amorphous indium gallium zinc oxide with an atomic ratio of In:Ga:Zn = 1:2:1, O atom (bonded to 2 Ga and 1 Zn; 3.34 Å from the defect) at interstitial H (charge -1; as a hydroxyl; nearest metals Zn at 2.5 Å, Ga at 2.5 Å, Ga at 2.6 Å, Zn at 2.9 Å and Ga at 3.1 Å) by DFT (r2SCAN) (remark: such values missed their lab check; a learned potential made the glass; it may ionize in a larger cell; metals trap two of the electrons, and in HSE06 such forms are almost never as stable as charge +1; includes a lasting rearrangement of the glass) → electric quadrupole coupling constant C_Q of the O-17 nucleus 4.89 MHz, quadrupole asymmetry parameter η 0.41
amorphous indium gallium zinc oxide with an atomic ratio of In:Ga:Zn = 2:1:2, O atom (bonded to 2 In and 1 Zn; 1.70 Å from the defect) at interstitial H (charge -1; as a hydroxyl; nearest metals Ga at 2.3 Å, Zn at 2.4 Å, In at 2.9 Å, Zn at 3.1 Å and In at 3.3 Å) by LAK on r²SCAN geometries (remark: such values missed their lab check; a learned potential made the glass; the structure isn't a minimum in HSE06; metals trap two of the electrons, and in HSE06 such forms are almost never as stable as charge +1; includes a lasting rearrangement of the glass; the sign means little, as η is near 1) → electric quadrupole coupling constant C_Q of the O-17 nucleus 3.66 MHz
amorphous indium gallium zinc oxide with an atomic ratio of In:Ga:Zn = 5:1:3, O atom (bonded to 1 In, 1 Ga and 1 Zn; 3.56 Å from the defect) at an O vacancy (charge +2; the missing O was bonded to 2 In and 1 Ga; nearest metals In at 1.4 Å, In at 2.5 Å, Zn at 2.9 Å, Ga at 3.0 Å and Zn at 3.3 Å) by HSE06 on r²SCAN geometries (remark: such values missed their lab check; a learned potential made the glass; includes a lasting rearrangement of the glass) → electric quadrupole coupling constant C_Q of the O-17 nucleus 5.27 MHz
amorphous In-Zn oxide (In:Zn = 5:1), O atom (bonded to 2 In and 1 Zn; 3.27 Å from the defect) at two interstitial H from a split H2 (charge 0; as one H on metal and a hydroxyl; the metals nearest to either H are In at 1.8 Å, Zn at 2.3 Å, Zn at 2.4 Å, In at 2.8 Å and In at 2.8 Å) by DFT (r2SCAN) (remark: such values missed their lab check; a learned potential made the glass) → electric quadrupole coupling constant C_Q of the O-17 nucleus 3.61 MHz, quadrupole asymmetry parameter η 0.11
amorphous indium gallium zinc oxide with an atomic ratio of In:Ga:Zn = 2:3:1, O atom (bonded to 1 Ga and 3 Zn; 3.30 Å from the defect) at an O vacancy (charge +2; the missing O was bonded to 2 Ga and 1 Zn; nearest metals Ga at 1.7 Å, Ga at 2.3 Å, Zn at 2.5 Å, Ga at 3.4 Å and Zn at 3.7 Å) by DFT (r2SCAN) (remark: such values missed their lab check; a learned potential made the glass; includes a lasting rearrangement of the glass; the sign means little, as η is near 1) → electric quadrupole coupling constant C_Q of the O-17 nucleus -2.03 MHz, quadrupole asymmetry parameter η 0.91
amorphous In-Zn oxide (In:Zn = 1:1), O atom (bonded to 1 In and 3 Zn; 3.34 Å from the defect) at interstitial H (charge -1; as a hydroxyl; nearest metals In at 2.2 Å, Zn at 2.3 Å, Zn at 2.3 Å, Zn at 2.5 Å and Zn at 2.8 Å) by LAK on r²SCAN geometries (remark: such values missed their lab check; a learned potential made the glass; it may ionize in a larger cell; metals trap two of the electrons, and in HSE06 such forms are almost never as stable as charge +1) → electric quadrupole coupling constant C_Q of the O-17 nucleus 2.63 MHz
amorphous In-Ga-Zn oxide (In:Ga:Zn = 4:2:3), O atom (bonded to 2 In, 1 Ga and 1 Zn; 3.50 Å from the defect) at an O vacancy with one H 2.7 Å away (charge -1; as H on metal; the missing O was bonded to 1 In, 1 Ga and 1 Zn; the metals nearest to the vacant site are Zn at 1.8 Å, In at 1.8 Å, In at 2.8 Å, In at 2.9 Å and Ga at 3.1 Å) by LAK on r²SCAN geometries (remark: such values missed their lab check; a learned potential made the glass; metals trap two of the electrons, and in HSE06 such forms are almost never as stable as charge +1) → electric quadrupole coupling constant C_Q of the O-17 nucleus 3.05 MHz
amorphous In-Ga mixed oxide with a molar In-to-Ga ratio of 1:5, O atom (bonded to 2 In and 1 Ga; to 1 In and 2 Ga without the defect; 3.38 Å from the defect) at an O vacancy (charge +2; the missing O was bonded to 2 Ga; nearest metals Ga at 2.7 Å, Ga at 2.7 Å, Ga at 2.9 Å, Ga at 2.9 Å and Ga at 3.4 Å) by DFT (r2SCAN) (remark: such values missed their lab check; a learned potential made the glass; includes a lasting rearrangement of the glass; the sign means little, as η is near 1) → electric quadrupole coupling constant C_Q of the O-17 nucleus 3.79 MHz, quadrupole asymmetry parameter η 0.93
amorphous Ga-Zn mixed oxide with a molar Ga-to-Zn ratio of 2:1, O atom (bonded to 2 Ga and 1 Zn; 2.95 Å from the defect) at an O vacancy (charge 0; the missing O was bonded to 3 Ga; nearest metals Ga at 1.4 Å, Ga at 2.2 Å, Ga at 2.8 Å, Zn at 3.3 Å and Ga at 3.3 Å) by LAK on r²SCAN geometries (remark: such values missed their lab check; a learned potential made the glass) → electric quadrupole coupling constant C_Q of the O-17 nucleus 4.44 MHz
amorphous In-Ga mixed oxide with a molar In-to-Ga ratio of 1:2, O atom (bonded to 1 In and 2 Ga; 3.47 Å from the defect) at interstitial H (charge -1; as a hydroxyl; nearest metals Ga at 2.4 Å, Ga at 2.6 Å, In at 2.7 Å, Ga at 2.9 Å and In at 2.9 Å) by LAK on r²SCAN geometries (remark: such values missed their lab check; a learned potential made the glass; metals trap two of the electrons, and in HSE06 such forms are almost never as stable as charge +1; includes a lasting rearrangement of the glass) → electric quadrupole coupling constant C_Q of the O-17 nucleus 5.83 MHz
amorphous In-Ga mixed oxide with a molar In-to-Ga ratio of 1:1, O atom (bonded to 3 In and 1 Ga; 3.16 Å from the defect) at an O vacancy (charge +2; the missing O was bonded to 2 In and 1 Ga; nearest metals In at 2.3 Å, In at 2.4 Å, Ga at 3.3 Å, In at 3.4 Å and In at 3.6 Å) by HSE06 on r²SCAN geometries (remark: such values missed their lab check; a learned potential made the glass) → electric quadrupole coupling constant C_Q of the O-17 nucleus 1.40 MHz
amorphous In-Zn oxide (In:Zn = 1:2), O atom (bonded to 1 In and 2 Zn; 3.93 Å from the defect) at interstitial H (charge -1; as a hydroxyl; nearest metals Zn at 2.4 Å, Zn at 2.5 Å, In at 2.9 Å, Zn at 3.0 Å and In at 3.1 Å) by DFT (r2SCAN) (remark: such values missed their lab check; a learned potential made the glass; it may ionize in a larger cell; metals trap two of the electrons, and in HSE06 such forms are almost never as stable as charge +1; includes a lasting rearrangement of the glass) → electric quadrupole coupling constant C_Q of the O-17 nucleus 4.48 MHz, quadrupole asymmetry parameter η 0.23
amorphous In-Ga-Zn oxide (In:Ga:Zn = 4:1:1), O atom (bonded to 3 In and 1 Ga; to 2 In and 1 Ga without the defect; 3.07 Å from the defect) at an O vacancy (charge 0; the missing O was bonded to 4 In; nearest metals In at 1.8 Å, In at 2.0 Å, In at 2.4 Å, In at 2.7 Å and In at 3.6 Å) by DFT (r2SCAN) (remark: such values missed their lab check; a learned potential made the glass; it may ionize in a larger cell) → electric quadrupole coupling constant C_Q of the O-17 nucleus 4.06 MHz, quadrupole asymmetry parameter η 0.43
amorphous In-Zn mixed oxide with a molar In-to-Zn ratio of 2:1, O atom (bonded to 2 In and 2 Zn; 3.94 Å from the defect) at interstitial H (charge +1; as a hydroxyl; nearest metals In at 2.5 Å, In at 2.6 Å, Zn at 2.7 Å, In at 2.8 Å and Zn at 2.9 Å) by HSE06 on r²SCAN geometries (remark: such values missed their lab check; a learned potential made the glass; the sign means little, as η is near 1) → electric quadrupole coupling constant C_Q of the O-17 nucleus -2.04 MHz
amorphous In-Ga mixed oxide with a molar In-to-Ga ratio of 2:1, O atom (bonded to 3 In and 1 Ga at 1.96 to 2.34 Å), undefected host, quenched structure no. 8 by DFT (r2SCAN) (remark: such values missed their lab check; a learned potential made the glass) → electric quadrupole coupling constant C_Q of the O-17 nucleus 3.00 MHz, quadrupole asymmetry parameter η 0.78
amorphous indium gallium zinc oxide with an atomic ratio of In:Ga:Zn = 1:4:1, O atom (bonded to 1 In, 1 Ga and 1 Zn; 2.66 Å from the defect) at an O vacancy (charge +2; the missing O was bonded to 2 Ga and 1 Zn; nearest metals Zn at 2.0 Å, Ga at 2.4 Å, Ga at 3.0 Å, Zn at 3.5 Å and In at 3.6 Å) by HSE06 on r²SCAN geometries (remark: such values missed their lab check; a learned potential made the glass) → electric quadrupole coupling constant C_Q of the O-17 nucleus 4.74 MHz